Simulation summary

| compound | case | theory | remark | distance from the attacked B to the leaving C [Å] | distance from the attacked B to the molecule's attacking H [Å] | distance from the molecule's attacking H to the transferred H [Å] | distance from the leaving C to the transferred H [Å] |
|---|---|---|---|---|---|---|---|
| amorphous SiBCN network in which 8% of the atoms are hydrogen (simulation cell Si28B24N54C8H10) | reaction B-C + H2 → B-H + H-C of one molecule with one B-C bond, at one 1.64 Å bond picked for a low transition state, with the attacked B bonded to 1 N and 2 C, and the leaving C to 2 B and 2 Si at angles of 91°, 117° and 121° to the bond, with the molecule beside it, before it reacts | r2SCAN+rVV10 | the glass is a bond-switching model | 1.64 | 5.02 | 0.75 | 5.34 |